Calculated properties

Formula, Symmetry, System, Theory, Remark, Result
beta-cobalt aluminide (211), -, -, r²SCAN+rVV10, -, electron work function 4.6 eV
Sr₂MnHfO₆, No. 87, -, r²SCAN+U, -, magnetization M 0.0 μB/atom
Hg₂CdSe₃, No. 9, -, Boltzmann equation in r²SCAN, without scattering by electrons, "ratio of largest to smallest principal lattice thermal conductivity at room temperature from the phonon Boltzmann equation at the r²SCAN level 1.15; minimum over directions of the lattice thermal conductivity κl at room temperature from r2SCAN Boltzmann transport 0.44 W/m·K; directionally averaged lattice thermal conductivity κL at room temperature from the r2SCAN phonon BTE 0.48 W/m·K; r²SCAN κl,avg at room temperature and grain size d = 20 nm 0.31 W/m·K"
CuGa₃As₂Te₂ (001), No. 115, -, r²SCAN+rVV10, -, surface formation energy 0.6 J m-2
α-strontium metasilicate, No. 15, -, r²SCAN, -, magnetization M 0.0 μB/atom
CaSc₂Te₄, No. 10, temperature: 300, HSE, -, c-axis lattice thermal conductivity at room temperature from the Boltzmann transport equation with HSE06 2.53 W/m·K
ZrIrGe, Pnma, -, r²SCAN, -, "Fermi velocity (RMS average) 3.08 10⁵ m/s; a-axis plasma frequency 2.58 eV; ħω_p,b 2.73 eV; unscreened plasma frequency along c 3.43 eV"
Ca₃MoO₆, No. 36, -, r²SCAN, -, optical dielectric constant 3.31; frequency of the lowest Γ-point optical mode 65 cm^-1; maximum phonon frequency ω_max at Γ (with NAC) 909 cm^-1; ω_min of the polar optical modes 77 cm^-1; static birefringence Δn(0) 0.469
Sr₄(CN₂)N₂, No. 62, -, HSE, -, magnetization M 0.0 μB/atom
La₃InS₆, No. 148, -, r²SCAN+rVV10, -, shear modulus 16 GPa; Young's modulus 44 GPa
Zr6ZnIn5, Cmmm, (010) surface, r²SCAN, -, electron work function 4.0 eV
Y₆TeO₁₂, No. 148, -, r²SCAN, -, highest principal lattice thermal conductivity (LTC) at room temperature from an r2SCAN phonon BTE calculation 7.70 W/m·K
Sr2Ga2TaSbO10, P2/c, -, "Meep, on r²SCAN with the gap of HSE06", -, extinction ratio of the wire-grid polariser at a wavelength of 193 nm 18.9 dB; wire-grid transmittance T at λ = 193 nm 35 %
MgPd₂Si, No. 63, -, r²SCAN+rVV10, -, spin polarization of the current (negative for minority spin) 0.00 %; Fermi velocity (RMS average) 6.92 10⁵ m/s; lowest intraband plasma frequency over all polarization directions 4.22 eV; resistivity scaling figure of merit ρ0 × λ 15.8 10⁻¹⁶ Ω m²; (ρλ)_min (best transport axis) 12.6 10⁻¹⁶ Ω m²; ρ0λ along the worst transport axis 18.4 10⁻¹⁶ Ω m²
LaCo₂B₂ (105), No. 139, no spin, r²SCAN, -, surface formation energy 1.9 J m-2
V(PO₄)F (vanadium fluorophosphate), No. 15, -, r²SCAN+U, -, heat of formation -2.6 eV per atom